Simulation summary

formula; space group; functional; remark; result
SrCo2As2; I4/mmm; PBEsol; -; "density of states within about 0.2 eV of the Fermi energy 0.714 states/eV per atom; spin polarisation in the vicinity of the Fermi level 28.82 %; largest local magnetic moment (spin contribution) 0.433 μ_B"
In6As2PSb3; P31m; PBE0; doubtful: it includes the strain energy of another functional's geometry; ΔH_mix relative to In2PSb (P3m1) and In2AsSb (P3m1) -0.895 meV atom⁻¹